{"formula": "Gd1 Se2 Tl1", "sg": "No. 166", "xc": "PBEsol+SOC", "remark": "doubtful", "largest spin moment on one atom [μB]": 6.724, "largest orbital moment on one atom, in size [μB]": 0.055}
{"formula": "ilmenite iron(II) titanate", "xc": "PBEsol", "magnetic moment [μB/atom]": 0.8}
{"formula": "Ag1 Au5 In4 Sb4", "sg": "No. 2", "xc": "vdW-DF-C09", "remark": "doubtful: it includes the strain energy of another functional's geometry", "energy of mixing from Au3In2Sb2 and Ag3In2Sb2 in the C2/m structure [meV/atom]": 1.827}
{"formula": "Nb2Ru", "case": "(001) film, about 10 Å thick, with Al for the outermost Nb", "xc": "PBEsol", "mean distance to the nearest neighbour [Å]": 2.642, "height between the outermost atoms [Å]": 7.441, "distance from a replaced site to the nearest atom of the rest of the film [Å]": 2.590}
{"formula": "MgBeSe2", "sg": "Cm", "case": "(010) surface, 7.7 Å film", "xc": "HISS", "calculated smallest direct gap [eV]": 4.454}
{"formula": "N4 Ti3 V8 Zr1", "sg": "No. 107", "xc": "r²SCAN", "volume [Å³/atom]": 12}
{"formula": "Al2 Ru1", "sg": "No. 70", "case": "Mn substitutional on Ru, 25% Mn doping", "xc": "r²SCAN", "net spin moment of the cell [μB]": 0.975, "largest spin moment on one atom [μB]": 2.086}
{"formula": "Ge1 La1 Ta1", "sg": "No. 129", "case": "Ga substitutional on Ge, substitution level 1/8", "xc": "PBEsol", "density of states within about 0.4 eV of the Fermi level [states/eV per atom]": 0.792}
{"formula": "Al1 Au1 Lu1", "sg": "No. 157", "case": "Ga substitutional on Al, substitution level 1/9", "xc": "HSE06", "density of states within about 0.4 eV of the Fermi level [states/eV per atom]": 0.393}
{"formula": "(11-20) Pb4 S5 Sn1 surface", "sg": "No. 166", "case": "8.3-Å-thick slab", "xc": "HSE06", "remark": "doubtful: it includes the strain energy of another functional's geometry", "surface energy [J/m2]": 0.2}
{"formula": "Ta2PdS6", "sg": "C2/m", "case": "Cl substituting for S (site 2 of 3), 1 in 18", "xc": "optB88-vdW", "remark": "doubtful: it includes the strain energy of another functional's geometry", "substitution energy [eV]": 0.0}
{"formula": "(11-20) Ba1 O6 Pt1 Te1 surface", "sg": "No. 149", "case": "10.5-Å-thick slab", "xc": "HISS", "remark": "doubtful: the cells may differ in a second way, such as a distortion that only some of them made, so their differences needn't come from the stated change", "calculated smallest direct gap [eV]": 3.321}
{"formula": "(10-10) Al3 Co1 Nb2 surface", "sg": "No. 194", "case": "13.3-Å-thick slab", "xc": "HSE06", "density of states within about 0.2 eV of the Fermi level [states/eV per atom]": 0.392}
{"formula": "(11-20) Al1 Cu1 Zr1 surface", "sg": "No. 187", "case": "8.4-Å-thick slab", "xc": "r2SCAN+SOC", "surface energy [J/m2]": 2.0}
{"formula": "Al1 Cu8", "sg": "No. 139", "xc": "PBEsol", "density of states within about 0.2 eV of the Fermi level [states/eV per atom]": 0.328, "shear modulus (Hill average) [GPa]": 56.36, "Young's modulus (Hill average) [GPa]": 151.4, "elastic constant C11 [GPa]": 264.8, "elastic constant C12 [GPa]": 78.83, "elastic constant C13 [GPa]": 141.0}
{"formula": "silver aluminum sulfide (AgAlS2)", "sg": "No. 156", "case": "As substitutional on Ag, substitution level 1/9", "xc": "PET-OMat-S (machine-learned potential)", "substitution energy [eV]": 1.2}
{"formula": "Al1 Cu1 Ga4", "sg": "No. 140", "case": "In substitutional on Ga, 12.5% In doping", "xc": "HSE06", "density of states within about 0.4 eV of the Fermi level [states/eV per atom]": 0.234}
{"formula": "C6 Nb1 Si3 Ti2", "sg": "No. 156", "case": "neutral Nb on the Si site (site 1 of 3), 48-atom supercell, elemental reference states", "xc": "r²SCAN", "formation energy [eV]": 0.6}
{"formula": "CaScAuTe3", "sg": "P21/m", "case": "(001) surface, 9.6 Å film", "xc": "HISS", "calculated smallest direct gap [eV]": 1.291}
{"formula": "Ge2 Ir3 Sc3 Si1", "sg": "No. 157", "case": "neutral Ge vacancy, 27-atom supercell, elemental reference states", "xc": "r²SCAN", "formation energy [eV]": 3.4}
{"formula": "Pd1 Pt1 Zr6", "sg": "No. 200", "case": "Ti substitutional on Zr, substitution level 1/24", "xc": "HSE06", "substitution energy [eV]": 0.1}
{"formula": "In1 Ni2 Y1", "sg": "No. 194", "case": "neutral Y on the In site, 32-atom supercell, elemental reference states", "xc": "PBEsol", "formation energy [eV]": 0.4}
{"formula": "(10-10) Cr2 W1 surface", "sg": "No. 194", "case": "12.4-Å-thick slab", "xc": "HISS", "density of states within about 0.2 eV of the Fermi level [states/eV per atom]": 0.538}
{"formula": "(111) Ir3 Mn1 surface", "sg": "No. 221", "case": "8.7-Å-thick slab", "xc": "r²SCAN", "surface energy [J/m2]": 2.3}